First-principles data

We ran DD-PBE0 on HSE06 geometries on a Sc atom occupying an Al lattice site next to a missing N atom in aluminium nitride (charge -2, spin 1/2, about C1 symmetry, nucleus: Al with 3 N at 1.95 to 1.97 Å, 2.81 Å from the atom with the most spin) (remark: the isotropic part lacks core polarization) and found that its isotropic ²⁷Al hyperfine coupling a is 164 MHz and its axial ²⁷Al hyperfine coupling b (A∥ = a + 2b) is 12.5 MHz.
When F on O's site next to Mg on Al's site in θ-Al2O3 (space group C2/m) (charge -1, spin 1/2, on the O site with 3 Al at a mean 1.83 Å and the Al site with 6 O at a mean 1.93 Å, about C1 symmetry, nucleus: Al with 6 O at 1.78 to 2.04 Å, 3.23 Å from the atom with the most spin) is calculated with r2SCAN on HSE06 geometries (remark: this charge is never the stable one; the isotropic part lacks core polarization), the isotropic ²⁷Al hyperfine coupling a is 79.0 MHz and the axial ²⁷Al hyperfine coupling b (A∥ = a + 2b) is 2.63 MHz.